Computed values

Formula; Space group; Case; Method; Remark; Result
N on O's site in amorphous In-Ga-Zn oxide (In:Ga:Zn = 2:3:1); -; at an O site originally bonded to Ga at 1.86 Å, Zn at 2.05 Å, In at 2.10 Å, In at 2.30 Å; DD-PBE0; "a learned potential made the glass; not checked against measurements, and a related check on crystals missed; one site in one model"; "trap depth E_c − E_t (-1/+1) 1.22 eV; trap level E_t − E_v (-1/+1) 2.32 eV"
MoSi₂ (molybdenum disilicide); I4/mmm; nickel replacing silicon; PBEsol on r2SCAN geometries; "not checked against measurements; may not be converged with the cell's size"; E_sol(Ni), μ_Ni = E_bulk(Ni), μ_Si = E_bulk(Si) 1.65 eV
Ti(N(CH₃)₂)2Cl₂* + Al(CH₃)₂Cl* → Ti(N(CH₃)₂)2Cl* + Al(CH₃)₂Cl₂* on the Al-terminated γ-TiAl(110) surface; -; -; rev-vdW-DF2; "close to its periodic image, so may depend on the cell's size; further bonds break past the saddle"; "breaking Ti-Cl bond distance at the TS 3.95 Å; forming Cl-Al bond distance at the TS 3.14 Å; ν_imag of the transition state (magnitude, slab frozen) 40 cm⁻¹; net Bader charge of the adsorbate at the transition state -2.81 e; change in forward activation energy on including zero-point energy -0.02 eV"
gas-phase dissociative ionization e⁻ + MoCpH(CO)2 → MoCpH(CO)⁺ + CO + 2 e⁻; -; -; PBE0-D3(BJ)//ωB97X-D3(BJ); "not checked against measurements; a ground state's spin is unsure"; 0 K thermochemical limit for the reaction 8.93 eV